First-principles data

Y$_{3}$ZnGa$_{2}$ (space group P4/mmm), (110) slab, 7.4 Å film by GGA-PBEsol (remark: doubtful: the cell's symmetry or starting geometry may have kept it from a lower structure) -> near-Fermi-level density of states (DOS, window half-width ≈ 0.2 eV) 0.970 states/eV per atom
VSn (space group I4/mmm), (101) slab, 12.4 Å film by PET-OMat-S (machine-learned potential) -> specific surface energy 1.32 J/m2
ordered Sn$_{0.1}$Si$_{0.9}$ (space group I-4) by vdW-DF-C09 -> theoretical largest eigenvalue gap in the neighborhood of the Fermi level 0.531 eV, theoretical highest occupied to lowest unoccupied eigenvalue gap 0.531 eV
ZrNb5N6 (space group R32), neutral O interstitial, 48-atom cell, from the pure elements by r²SCAN -> formation energy E$_{f}$ 0.66 eV
Mg$_{8}$LaAg$_{4}$ (space group I4/mmm) by r²SCAN -> formation energy -0.19 eV atom⁻¹
Ta$_{8}$W (space group I4/mmm), neutral missing Ta atom (14-fold site), 27-atom cell, W-rich by HSE (remark: doubtful: it includes the strain energy of another functional's geometry) -> formation energy E$_{f}$ 4.04 eV
ZrFe$_{5}$Ga$_{7}$ (space group Cm), neutral missing Fe atom (next to 3 Fe and 7 Ga), 26-atom cell, from the pure elements by r²SCAN -> formation energy E$_{f}$ 1.14 eV
ordered Hf$_{0.75}$Zr$_{0.25}$C (space group P4/mmm), neutral missing Zr atom, 32-atom cell, from the pure elements by GGA-PBEsol -> formation energy E$_{f}$ 9.39 eV
LaPd$_{5}$P (space group P4/mmm), As at the P position, 1 in 4 by r2SCAN+rVV10 -> substitution energy 0.32 eV
Ta3B2 (space group P4/mbm), F substituting for B, 1 in 12 by r²SCAN -> substitution energy 0.96 eV
V$_{2}$WMoTe$_{8}$ (space group Pmm2), As at the Te position (next to 2 Mo and 1 V), 1 in 16 by PBEsol+DMFT -> largest lasting magnetic moment of any d shell in the paramagnetic regime 0.728 μB, max. instantaneous d moment 2.036 μB
L12 CrPt3 (space group Pm-3m), (311) surface, 7.0 Å film by vdW-DF-cx (remark: doubtful: it includes the strain energy of another functional's geometry) -> specific surface energy 2.76 J/m2
K$_{3}$Ag$_{2}$F$_{7}$ (space group Ccce), neutral missing F atom (site 2 of 3), 24-atom cell by HSE -> near-Fermi-level density of states (DOS, window half-width ≈ 0.4 eV) 0.215 states/eV per atom
InGa$_{3}$N$_{2}$As$_{2}$ (space group Pm), neutral missing Ga atom (site 1 of 3), 32-atom cell, from the pure elements by HSE (remark: doubtful: it includes the strain energy of another functional's geometry) -> formation energy E$_{f}$ 2.17 eV
ordered Mg$_{0.5}$Cd$_{0.5}$S (space group Pmc2$_{1}$), neutral Mg-on-Cd antisite defect, 32-atom cell by HISS -> theoretical largest eigenvalue gap in the neighborhood of the Fermi level 3.853 eV, theoretical highest occupied to lowest unoccupied eigenvalue gap 3.853 eV
Ru$_{2}$B$_{3}$ (space group P6$_{3}$/mmc), Ga at the Ru position, 25% Ga by DFT-LDA -> near-Fermi-level density of states (DOS, window half-width ≈ 0.4 eV) 0.443 states/eV per atom